Simulation summary

## Ta (space group Im-3m, No. 229), free-standing (110) slab, 1.17 nm thick,, slab of 5 atomic layers, ordered N adlayer (6.5 atoms/nm²) on the top surface
r2SCAN results
perpendicular offset Δz of N above the highest-lying atom of the film: 0.80 Å
shortest N–Ta adsorbate–substrate distance: 1.98 Å

## CuAl₂ (space group I4/mcm, No. 140), free-standing (110) slab, 0.99 nm thick,, 9-layer slab, Al-terminated on both sides, outermost Al–Al interlayer spacing 1.35 Å before relaxation, ordered N adlayer on the top surface at 4.9 atoms/nm²
r2SCAN results
perpendicular offset Δz of N above the highest-lying atom of the film: -0.050 Å
shortest N–Al adsorbate–substrate distance: 1.81 Å

## W (space group Im-3m, No. 229), free-standing (110) slab, 0.67 nm thick,, slab of 3 atomic layers, ordered N adlayer (7 atoms/nm²) on the top surface
r2SCAN results
perpendicular offset Δz of N above the highest-lying atom of the film: 1.06 Å
shortest N–W adsorbate–substrate distance: 2.01 Å

## Al₃Sc (space group Pm-3m, No. 221), free-standing (111) slab, 1.18 nm thick,, slab of 5 atomic layers, ordered N adlayer (3.5 atoms/nm²) on the top surface
r2SCAN results
perpendicular offset Δz of N above the highest-lying atom of the film: 0.66 Å
shortest N–Al adsorbate–substrate distance: 1.82 Å
shortest N–Sc adsorbate–substrate distance: 1.98 Å